At the PBE level, EuPbTe2 in R-3m (+0.8% uniaxial strain along [0001]) shows a net moment of 1.75 μB/atom.
According to MACE-MPA-0 (machine-learned potential), Hf3VO8 in Pmm2 has a volume of 11.1 Å³/atom.